DFT results

With r²SCAN, we obtain for Co5Fe4Ga [P63/mmc, no. 194] a ΔH_f of -0.15 eV per atom.

With GGA-PBEsol, we obtain for CoIrGa [P4/mmm] a ΔH_f of -0.17 eV per atom.